DFT-HSE06 predicts that PtIn2 (Fm-3m) (+2.25% uniaxial strain along [110]) has a theoretical band gap E$_g$ of 0.0 eV.